Computed values

CaH2O2 (P-3m1), +4.5% biaxial strain in the (0001) plane, other dimensions held
functional: PBEsol+D3(BJ)
computed minimum direct energy gap: 3.699 eV

MgHgS10 (C2/m)
functional: HSE
computed minimum direct energy gap: 0.945 eV

CaTiO3 (Pm-3m)
functional: GW (G0W0@PBE)
computed minimum direct energy gap: 3.834 eV
lab value: CaTiO3 (orthorhombic perovskite, Pnma): smallest direct gap 3.5 eV (Gamma-Gamma, approximate)

BaSrHf2O6 (Amm2)
functional: GGA-PBE
computed minimum direct energy gap: 3.883 eV